According to r2SCAN, V$_4$CrRh (space group P4/nmm) has a density of 7.56 g/cm³, an energy above competing phases of 43 meV/atom, a cohesive energy of 4.81 eV/atom and a states at Fermi level of 0.49 per eV per atom. At the diffusion Monte Carlo on cohesion (with LDA's fixed nodes) level, MgTe (space group F$\bar{4}$3m) shows a cohesive energy by diffusion Monte Carlo of 3.10 eV per atom. When MgTe (phase not stated) is measured, the cohesive energy is 2.86 eV per atom (heats of formation). According to r2SCAN+U, Ni$_3$TiO$_5$ (space group P2$_1$/c) has a net magnetic moment of 0.00 μB/atom. At the r2SCAN level, MgTa (space group Pmma) shows a volume of 19.9 Å³/atom. At the an optimally tuned hybrid (PBE-based) level, SiO$_2$ (space group C2/m) shows a theoretical excess of the least direct gap over the band gap, by the optimally tuned hybrid of 0.03 eV, a tuned share of exact exchange at short range of 33.8 % and a spread of the Wannier function that it's tuned on of 0.76 Å². At the r2SCAN level, Mn2Ga3 (space group P4/m) shows a formation energy of -0.18 eV/atom. According to r2SCAN, Rh2VGe (space group I4/mmm) has a density of 10.02 g/cm³, an energy above competing phases of -16 meV/atom, a cohesive energy of 5.39 eV/atom and a states at Fermi level of 0.76 per eV per atom. According to r2SCAN, the (0001) surface of MnAs2O6 (space group P-31m) has a surface energy of 0.93 J/m2. At the r2SCAN level, NbGa$_3$B$_2$ (space group P2/c) shows a net magnetic moment of 0.00 μB/atom. At the r2SCAN+U level, Cu$_2$MnSnO$_4$ (space group P2/m) shows a volume of 13.0 Å³/atom. According to diffusion Monte Carlo on cohesion (with LDA's fixed nodes), BaMgS$_2$ (space group Pnma) has a cohesive energy by diffusion Monte Carlo of 4.37 eV per atom. At the r2SCAN+DMFT at 600 K with a fixed double counting level, Ti4Ta7Mn (space group P42/mmc) shows a magnetic ions' share of the states at the poorer edge of the gap by DMFT, taken as 0 if there is no gap or a wide band sets it of 0.00 %.